DFT results

According to r2SCAN+rVV10, CsAu3S2 (#164) (absolute temperature 300 K) has a phonon frequency below which 50% of the heat is carried for a grain size of 100 nm of 24 1/cm and a phonon frequency below which 90% of the heat is carried for a grain size of 100 nm of 70 1/cm.